Computed values

| Formula | Space group | System | Functional | Remark | ∫(ρ↑ − ρ↓) dV over the atom's Voronoi cell [electrons] |
|---|---|---|---|---|---|
| HfO2 | Pca21 | La on Hf's site next to Zr on Hf's site, charge 0, spin 1/2, about C1 symmetry, nucleus: La with 8 O at 2.29 to 2.97 Å, part of the defect, 2.32 Å from the atom with the most spin | DD-PBE0 on HSE06 geometries | a lower, rearranged state exists; the electron may be partly the host's own | 0.032 |